DFT results

[r2SCAN+rVV10] diffusion of the Co self-interstitial along the coincidence interface of B20 CoSi(001) with two sheets of graphene, supercell with 4:15 surface unit cells, rotation angle 15°, in-plane strains in graphene of 0.8% and -3% (remark: the same calculation in r2SCAN missed its lab check; an idealized interface; the host has moments that may be an artifact; not relaxed in its magnetic state; the interface was relaxed in a higher electronic state): defect segregation energy with respect to bulk CoSi (negative = bound) = -4.29 eV
[DFT-PBEsol] diffusion of the Co self-interstitial along the coincidence interface of B20 CoSi(001) with TiN(001), commensurate 4:9 interface supercell, rotated 0°, TiN strained -2.4%/-2.4% (remark: the same calculation in r2SCAN missed its lab check; an idealized interface; not relaxed in its magnetic state; the interface was relaxed in a higher electronic state): defect segregation energy with respect to bulk CoSi (negative = bound) = -4.72 eV